{"compound": "Ga_i point defect near the interface of a-Al2O3 on a-InGaZn4O7", "system": "4.6 Å from interface 2 in a-Al2O3, bonded to 4 O for q = +3 and to 1 O for q = +1", "method": "DFT-r2SCAN", "remark": "one site in one model; one charge is only metastable; the same calculation in HSE06 missed its lab check", "(+2/+1) charge transition level above the a-InGaZn4O7 VBM [eV]": 1.59}